{"formula": "cluster of 6 Mn atoms on the bare GaAs(110) surface", "case": "not reacted with the substrate", "xc": "rev-vdW-DF2", "remark": "the same calculation in r2SCAN+rVV10 missed its lab check; a larger cell may hold a lower, longer shape; rests on an intact structure that is metastable against reacting with the surface; its magnetic state differs between methods; the flat form isn't level", "energy of the heaped or upright form relative to the flat-lying form [eV]": 0.18}